First-principles data

Compound	Symmetry	Theory	Result
O<sub>16</sub>P<sub>4</sub>V<sub>3</sub>	P2<sub>1</sub>/c, monoclinic	HSE	theoretical smallest direct gap 2.69 eV
ZrF<sub>4</sub>·3H<sub>2</sub>O	P-1, triclinic	HSE	theoretical smallest direct gap 7.73 eV; theoretical SOC-corrected band gap 7.65 eV